crystal  case  method  remark  areal density of Al(film)–Mo(electrode) contacts [per nm²]  minimum Al(film)–Mo(electrode) interatomic distance d_min [Å]  mean contact distance d(Al_film–Mo_electrode) [Å]  areal density of Sc(film)–Mo(electrode) contacts [per nm²]  minimum Sc(film)–Mo(electrode) interatomic distance d_min [Å]  mean contact distance d(Sc_film–Mo_electrode) [Å]
wurtzite Al0.67Sc0.33N(0001) film sandwiched between two Mo(110) electrodes under short-circuit boundary conditions  8 cation planes thick, ordered alloy with zigzag chains of the rarer cation, bcc Mo strained to fit the film, abrupt single-domain model, with Sc in place of all the outermost cations at its top interface, polarized away from the top interface, at the interface that the polarization points toward  r²SCAN+rVV10  not checked against measurements  19.3  2.75  3.01  15.7  2.77  3.42